First-principles data

When AlH2(CH3) adsorbate on NiAl(100), Al-terminated is calculated with rev-vdW-DF2, the zero-point energy change on adsorption is 0.07 eV, the net Bader charge on the adsorbate is -0.95 e, the work function change on adsorption (one adsorbate per 1.0 nm²) is 0.05 eV and the highest harmonic wavenumber of the adsorbate is 3018 cm-1.